DFT results

calcium scandium germanate (Ia3̄d) was studied in DFT (r2SCAN), where its density ρ equals 4.21 g/cc, its E_compound − E_competing phases equals -67 meV atom⁻¹ and its cohesive energy per atom equals 5.94 eV per atom.
Within DFT (r2SCAN), L12 AgAu3 (Pm-3m) is found to have a density ρ of 16.64 g/cc, an E_compound − E_competing phases of -6 meV atom⁻¹, a cohesive energy per atom of 3.34 eV per atom and a DOS(EF) of 0.27 per eV per atom.
beta-nickel monoaluminide was studied in DFT (r2SCAN), where its density ρ equals 6.06 g/cc, its E_compound − E_competing phases equals -57 meV atom⁻¹, its cohesive energy per atom equals 4.80 eV per atom and its DOS(EF) equals 0.39 per eV per atom. In the lab, it shows a density of 5.9 g/cm³ (B2, approximate).
Pt₁₃Ni₃ (Amm2) was studied in DFT (r2SCAN), where its density ρ equals 19.24 g/cc, its E_compound − E_competing phases equals 25 meV atom⁻¹, its cohesive energy per atom equals 5.54 eV per atom and its DOS(EF) equals 1.11 per eV per atom.
Within DFT (r2SCAN), chalcopyrite magnesium silicon phosphide is found to have a density ρ of 2.28 g/cc, an E_compound − E_competing phases of -77 meV atom⁻¹ and a cohesive energy per atom of 3.81 eV per atom. As measured, it has a density of 2.296 g/cm³ (chalcopyrite, X-ray).
Within DFT (PBEsol), Ni₃Sb (Pmmn) is found to have a density ρ of 9.97 g/cc, an E_compound − E_competing phases of 5 meV atom⁻¹ and a DOS(EF) of 0.73 per eV per atom.
Within DFT (r2SCAN), AuPd₃O₄ (Cmmm) is found to have a density ρ of 9.17 g/cc, an E_compound − E_competing phases of 62 meV atom⁻¹, a cohesive energy per atom of 3.79 eV per atom and a DOS(EF) of 0.05 per eV per atom.
Within DFT (r2SCAN), Ag₂SrSiSe₄ (I222) is found to have a density ρ of 5.34 g/cc, an E_compound − E_competing phases of -4 meV atom⁻¹ and a cohesive energy per atom of 3.66 eV per atom.
Within DFT (r2SCAN), lithium strontium phosphate (P31c) is found to have a density ρ of 3.57 g/cc and a cohesive energy per atom of 5.52 eV per atom.
GaScO₃ (R3c) was studied in DFT (r2SCAN), where its density ρ equals 5.10 g/cc, its E_compound − E_competing phases equals 57 meV atom⁻¹ and its cohesive energy per atom equals 5.99 eV per atom.
Within r²SCAN+rVV10, MnMgS₂ (Pmn2₁) is found to have a density ρ of 2.64 g/cc, an E_compound − E_competing phases of 73 meV atom⁻¹ and a cohesive energy per atom of 4.19 eV per atom.
Within DFT (r2SCAN), InCa₂Li (Fm3̄m) is found to have a density ρ of 2.92 g/cc, an E_compound − E_competing phases of -17 meV atom⁻¹, a cohesive energy per atom of 2.42 eV per atom and a DOS(EF) of 0.55 per eV per atom.
In3GeTe4 (R-3m) was studied in r²SCAN+rVV10, where its density ρ equals 6.68 g/cc, its E_compound − E_competing phases equals 84 meV atom⁻¹, its cohesive energy per atom equals 3.04 eV per atom and its DOS(EF) equals 0.51 per eV per atom.
Sc4Os7Ge6 (Im-3m) was studied in DFT (r2SCAN), where its density ρ equals 12.03 g/cc, its E_compound − E_competing phases equals 29 meV atom⁻¹, its cohesive energy per atom equals 6.14 eV per atom and its DOS(EF) equals 0.87 per eV per atom.
Within r²SCAN+U, sodium cuprate(III) (Pmmn) is found to have a density ρ of 4.48 g/cc and an E_compound − E_competing phases of 42 meV atom⁻¹.
Al₆NbZr (P4/mmm) was studied in DFT (r2SCAN), where its density ρ equals 4.33 g/cc, its E_compound − E_competing phases equals 22 meV atom⁻¹, its cohesive energy per atom equals 4.69 eV per atom and its DOS(EF) equals 0.22 per eV per atom.